Calculations on GeSi2N4 in R3m (+1.5% uniaxial strain along [0001]) with PET-OMat-S (machine-learned potential) yield a volume per atom of 9.1 A^3/atom.
Calculations on ZrTiGeSi<sub>3</sub> in C2 (-3% equibiaxial strain in (001)) with DFT (PBE) yield a volume per atom of 15.1 A^3/atom.
With CHGNet 0.3.0 (machine-learned potential), we obtain for Pb<sub>2</sub>ZrHfO<sub>6</sub> in Pmm2 (-0.8% [001] uniaxial strain) a volume per atom of 14.9 A^3/atom.
Calculations on Ag3Cu3Sn2 in Amm2 with SevenNet-0 (machine-learned potential) yield a volume per atom of 17.0 A^3/atom.
Calculations on CuGaCl<sub>2</sub>Br<sub>2</sub> in Cm with DFT-LDA yield a volume per atom of 21.7 A^3/atom.
With PET-OMat-S (machine-learned potential), we obtain for SiGe in Pmm2 (+1.6% equibiaxial strain in (001)) a volume per atom of 22.4 A^3/atom.
With GFN1-xTB (tight binding), we obtain for CoNiSi<sub>4</sub> in P4/mmm a volume per atom of 14.2 A^3/atom.
With DFT (PBEsol), we obtain for CuAu-ordered GaAlAs<sub>2</sub> in P-4m2 a volume per atom of 22.8 A^3/atom.
With DFT (PBEsol), we obtain for GaAlO<sub>3</sub> in Pnma a volume per atom of 8.9 A^3/atom.
Calculations on SrCaZrTiO<sub>6</sub> in I-4 with DFT-LDA yield a volume per atom of 12.0 A^3/atom.
Calculations on Cd<sub>3</sub>F<sub>2</sub>Br<sub>4</sub> in I4/mmm (+2.4% equibiaxial strain in (001)) with r2SCAN meta-GGA yield a volume per atom of 31.4 A^3/atom.
Calculations on IrRu in R-3m with SevenNet-0 (machine-learned potential) yield a volume per atom of 14.3 A^3/atom.